Calculated properties

## Zn₃Cd₃SeTe₅ (P1), point defect Ag_Cd (site 2 of 3), 1 out of 6
SOGGA results
remark: doubtful: it includes the strain energy of another functional's geometry
substitution energy: 1.1 eV